First-principles data

formula; space group; system; functional; remark; result; experiment
Ca5PdAg4; P4/mmm; (101) surface, 10.6 Å film; PET-OMat-S (machine-learned potential); -; specific surface energy 0.64 J m-2; -
α-FeMoO4; -; -; HSE; -; E_f -1.86 eV atom⁻¹; formation enthalpy -1060.2 kJ/mol (monoclinic, 298 K)
Nb2Fe (100); I4/mcm, #140; 6.0 Å film; PBEsol+SOC; -; total magnetic moment per atom 0.63 μB per atom; -
L12 MnNi3; Pm-3m; Ir substituting for Ni, 1 in 24; GGA-PBEsol; -; energy of substitution -0.07 eV; -
W2O3I2Br2; P1, #1; -; TM; doubtful: it includes the strain energy of another functional's geometry; E_f -1.24 eV atom⁻¹; -
Sr2PdCuAs4; Amm2, #38; -; r²SCAN; -; "lattice parameter along the a axis 4.640 angstrom; b 4.462 angstrom; length of lattice vector c 16.73 angstrom; density 6.186 g/cm³; avg. NN distance rNN 2.679 angstrom; minimum interatomic distance 2.434 angstrom"; -
Mg3Cd2HgTe6; Cm, #8; -; HSE; -; computed electronic band gap 1.79 eV; -
ordered Cd0.125Zn0.875S0.875Se0.125; Pm, #6; neutral S vacancy (site 7 of 7), 32-atom cell, from the pure elements; PBEsol+D3(BJ); doubtful: it includes the strain energy of another functional's geometry; defect formation energy 4.41 eV; -
Sc3HfCu2 (110); P4/mmm, #123; 9.0 Å film; vdW-DF3-opt1; doubtful: it includes the strain energy of another functional's geometry; specific surface energy 1.48 J m-2; -
ordered In0.75Ga0.25As0.875Sb0.125; Cm, #8; neutral As vacancy (site 5 of 7), 48-atom cell; r²SCAN; -; "average outward displacement of the defect's nearest neighbors -0.384 angstrom; largest displacement magnitude among host-lattice atoms 0.444 angstrom"; -
Mg4RhAu2Ag; R-3m; neutral Au vacancy, 32-atom cell, from the pure elements; BEEF-vdW; doubtful: it includes the strain energy of another functional's geometry; defect formation energy 1.53 eV; -
H4MnAs3NS6; R3, #146; N-site O, 1 in 4; HSE; -; "cell spin magnetic moment 19 μ_B; highest spin magnetic moment among all atomic sites 4.507 μ_B"; -
ZrAuGa (11-20); P-6m2, #187; 8.7 Å film; r²SCAN+SOC; -; N(E) within ~0.2 eV of EF 0.651 states/eV per atom; -
WOCl4; I4; V substituting for W, 1 in 5; rev-vdW-DF2; -; "cell spin magnetic moment 0.999 μ_B; highest spin magnetic moment among all atomic sites 0.171 μ_B"; -
Ti2FeIr (110); Fm-3m, #225; 4.3 Å film; rMS-RPBEl; doubtful; total magnetic moment per atom 0.10 μB per atom; -
CuNb2O6 (100); P-1, #2; 10.9 Å film; r²SCAN+D3(BJ); not the ground state; highest spin magnetic moment among all atomic sites 0.690 μ_B; -
Mg2SiO4; Cmc2_1, #36; Si-site Mo, 1 in 6; GGA-PBEsol; doubtful: two programs disagree under PBEsol; highest spin magnetic moment among all atomic sites 1.085 μ_B; -
L12 Ni3Sn; Pm-3m; W substituting for Ni, 1 in 24; GGA-PBEsol; -; N(E) within ~0.4 eV of EF 0.750 states/eV per atom; -
WSe3O12; C2; -; r²SCAN; doubtful; hole conductivity effective mass (directional harmonic mean) 2.140 m0; -
Ag5Cu6Al; Cm; neutral H interstitial, 36-atom cell; GGA-PBEsol; -; N(E) within ~0.4 eV of EF 0.272 states/eV per atom; -
Mg12In3Bi; P4/mmm, #123; -; r²SCAN; -; "lattice parameter along the a axis 4.475 angstrom; length of lattice vector c 18.06 angstrom"; -
Mn3CuO4; Fmmm, #69; -; HSE; -; total magnetic moment per atom 1.25 μB per atom; -
Ba2MgSi2O7; C2/c, #15; Si-site Fe, 1 in 8; HSE; -; "computed maximum bandgap in the neighbourhood of the Fermi energy 2.564 eV; computed HOMO-LUMO energy gap ΔEHL 2.564 eV; cell spin magnetic moment 4 μ_B; highest spin magnetic moment among all atomic sites 3.108 μ_B"; Ba2MgSi2O7 (phase not stated): band gap 7.44 eV (approximate, host of Eu-doped phosphor, photoluminescence excitation)
ordered In0.4Al0.6As0.4Sb0.6; Cm, #8; As-site Sn (next to 1 Al and 3 In), 1 in 6; LAK; doubtful: it includes the strain energy of another functional's geometry; energy of substitution 1.85 eV; -